DFT results

crystal; symmetry; case; theory; ESS − EV (filled surface states) [eV]; mean tensile surface stress (τ11 + τ22)/2 [N/m]
orthorhombic Rb₂CrO₄; Pnma, orthorhombic; (1 0 0) slab, Rb-terminated, with 2 O, O, Cr and O beneath; r2SCAN meta-GGA; 0.69; 0.2